Calculated properties

DFT (LDA) run on HfMo5Ge2 in P-4m2, #115 finished: formation energy = -0.27 eV/atom
rev-vdW-DF2 run on BaSrTe2 in R3m finished: electron effective mass = 0.50 m_e
optB88-vdW run on HfPtS4 in P-3m1, +1% biaxial strain in the (0001) plane (remark: without LO-TO splitting) finished: highest zone-center phonon = 328 cm-1
PBEsol on HSE06 bands with spin–orbit coupling run on ordered Ge0.75Si0.25 in P-4m2, #115, under an applied pressure of 4 GPa (remark: doubtful) finished: electron mobility at 300 K (mean over directions) = 503.2 cm²/(V s), electron mobility at 300 K (in the basal plane) = 430.1 cm²/(V s), electron mobility at 300 K (along c) = 649.3 cm²/(V s), hole mobility at 300 K (mean over directions) = 1837 cm²/(V s), hole mobility at 300 K (in the basal plane) = 1830 cm²/(V s), hole mobility at 300 K (along c) = 1852 cm²/(V s) [lab value: Ge0.75Si0.25 (alloy, Fd-3m): electron mobility = 370 cm²/(V s) (2.9e+16 carriers per cm³)]
DFT-PBEsol run on ZnYScAl in F-43m, #216 finished: lowest optical phonon at the zone centre (negative if imaginary) = 136.7 cm⁻¹, electron-phonon coupling constant λ = 0.235, electrons' mean free path at 300 K = 6.170 nm
hybrid DFT (HSE06) run on Mg3ZrIr4 in P4/mmm, #123, in the Mg3TaIr4 lattice finished: density of states within about 0.2 eV of the Fermi level = 0.245 states/eV per atom
HSEsol+SOC run on ScZrP2 in R-3m, #166 finished: calculated band gap = 0.00 eV
DFT (r2SCAN) run on gallium sesquisulfide (Ga2S3) in R-3, #148 finished: lowest optical phonon at the zone centre (negative if imaginary) = 75.88 cm⁻¹
DFT (r2SCAN) run on breithauptite (nickel antimonide) in P63/mmc, #194 finished: density = 8.752 g/cm³, mean distance to the nearest neighbour = 2.584 Å, lattice constant a = 3.928 Å, lattice constant c = 5.125 Å, mean distance from the Sb site to its 6 nearest neighbours = 2.605 Å [lab value: density = 8.1 g/cm³ (breithauptite), a = 3.926, c = 5.138 Å (breithauptite)]
hybrid DFT (HSE06) run on RbK4CuSb2 in R-3m finished: formation energy = -0.44 eV/atom
DFT (r2SCAN) run on MgCdHgMnO4 in Cm, #8 (remark: not the ground state) finished: formation energy = -1.53 eV/atom
DFT (r2SCAN) run on PbHg3ZnS5 in R3m, #160 finished: hole mass (harmonic mean over directions) = 0.233 m_e
DFT-PBEsol run on In2Ga3As4P in Cm, #8 finished: volume = 24.2 Å³/atom
hybrid DFT (HSE06) run on Al2STe2 in Imm2, #44, in the Ga2STe2 lattice finished: calculated band gap = 3.25 eV
BEEF-vdW run on NiAl3 in Pmmm finished: volume = 14.2 Å³/atom
HSE12s run on NiInSn in Ima2, #46 finished: density of states within about 0.4 eV of the Fermi level = 0.334 states/eV per atom